Computed values

With DFT (r2SCAN), we obtain for orthorhombic VMnP [Pnma, orthorhombic] a logarithmic volume derivative of the magnetic moment of 2.53 and an inverse volume compressibility of 178 GPa.
Calculations on monoclinic Sr7Ru4O19 [C2/m, monoclinic] with DFT (r2SCAN) yield a logarithmic volume derivative of the magnetic moment of 0.30 and an inverse volume compressibility of 108 GPa.